Simulation summary

At the r2SCAN + T-matrix and Boltzmann transport level, F on O's site in alpha-Ga2O3 [R-3c] (charge +1, no free-carrier scattering, 1e20 defects/cm³) (remark: this method missed its lab check on dopants that give free carriers; the defect's scattering is probably a little low) shows a mode-averaged phonon-defect scattering rate at 1.5 THz with only the interatomic force constants (IFCs) perturbed of 0.29 ns⁻¹, a mode-averaged phonon-defect scattering rate at 2 THz with only the interatomic force constants (IFCs) perturbed of 1.0 ns⁻¹, a mode-averaged phonon-defect scattering rate at 3 THz with only the interatomic force constants (IFCs) perturbed of 5.9 ns⁻¹, a mode-averaged phonon-defect scattering rate at 4 THz with only the interatomic force constants (IFCs) perturbed of 22 ns⁻¹, a mode-averaged phonon-defect scattering rate at 6 THz with only the interatomic force constants (IFCs) perturbed of 22 ns⁻¹ and a mode-averaged phonon-defect scattering rate at 8 THz with only the interatomic force constants (IFCs) perturbed of 48 ns⁻¹.
According to PBEsol (partly with r2SCAN force constants) + T-matrix and Boltzmann transport, interstitial B (B_i) in 4H-silicon carbide [P63mc] (4H structure, charge state +3, electron-phonon scattering not included, defect density 1e20 cm^-3) (remark: the same calculation in r2SCAN missed its lab check on dopants that give free carriers; the defect's scattering is probably a little low; from a small supercell, whose images affect the defect strongly) has a mode-averaged phonon-defect scattering rate at 2 THz with only the interatomic force constants (IFCs) perturbed of 0.017 ns⁻¹, a mode-averaged phonon-defect scattering rate at 3 THz with only the interatomic force constants (IFCs) perturbed of 0.11 ns⁻¹, a mode-averaged phonon-defect scattering rate at 4 THz with only the interatomic force constants (IFCs) perturbed of 0.50 ns⁻¹, a mode-averaged phonon-defect scattering rate at 6 THz with only the interatomic force constants (IFCs) perturbed of 5.3 ns⁻¹, a mode-averaged phonon-defect scattering rate at 8 THz with only the interatomic force constants (IFCs) perturbed of 58 ns⁻¹ and a mode-averaged phonon-defect scattering rate at 12 THz with only the interatomic force constants (IFCs) perturbed of 140 ns⁻¹.